Computed values

FeSiAsO6 in No. 163 by HSE06 -> energy of formation -1.87 eV/atom
Tb2Rh3Sn5 in No. 36 by r2SCAN -> energy of formation -0.76 eV/atom